Formula & Space group & experiment & Method & Result \\
\hline
TaCrSr2O6 & Fm-3m, No. 225 & - & r²SCAN+U & density 6.81 g/cm³; energy above competing phases -70 meV/atom \\
cubic perovskite strontium cobaltite & - & density 5.605 g/cm³ (perovskite, from unit-cell volume) & r2SCAN meta-GGA & density 5.88 g/cm³; energy above competing phases 95 meV/atom; cohesive energy 4.95 eV/atom; states at Fermi level 0.52 per eV per atom \\
Cu2BiLaS4 & P-1, No. 2 & - & DFT (PBE) & density 6.06 g/cm³; energy above competing phases 40 meV/atom; cohesive energy 4.10 eV/atom \\
AuPd2CaAs & P4/nmm, No. 129 & - & r2SCAN meta-GGA & density 9.06 g/cm³; cohesive energy 4.03 eV/atom; states at Fermi level 0.33 per eV per atom \\
BiGd4O4Br & Cmmm, No. 65 & - & r²SCAN+rVV10 & density 8.35 g/cm³; energy above competing phases -33 meV/atom; cohesive energy 6.37 eV/atom \\
Zr3LuTlS8 & Cm, No. 8 & - & r²SCAN+rVV10 & density 4.87 g/cm³; energy above competing phases 23 meV/atom; cohesive energy 5.55 eV/atom \\
K2Ni2Br3Cl3 & P63/mmc & - & r²SCAN+rVV10 & density 3.60 g/cm³; cohesive energy 3.37 eV/atom \\
beryllium oxide (BeO) & F-43m, No. 216 & BeO (P63mc): density 3000 kg/m³ (300 K), cohesive energy 282.8 kcal/mol & r2SCAN meta-GGA & density 3.04 g/cm³; energy above competing phases 7 meV/atom; cohesive energy 6.29 eV/atom \\